First-principles data

Ta5BiO (tantalum bismuth oxide) in P4/mmm by r2SCAN+rVV10 => E_form -0.22 eV/atom